First-principles data

rhombohedral Bi2Te3 in R-3m, Ag on Bi's site
functional: r2SCAN+rVV10
d_min(Ag–Te), q = -1: 2.89 angstrom
silver displacement from the lattice site in the -1 charge state: 0.16 angstrom
d_min(Ag–Te), q = -2: 2.75 angstrom
silver displacement from the lattice site in the -2 charge state: 0.83 angstrom